Simulation summary

We ran HSE06 on a BiSnAg(100) slab [I4mm] (film 8.4 angstroms in thickness) (remark: doubtful: it includes the strain energy of another functional's geometry) and found that its surface formation energy is 0.46 J/m2.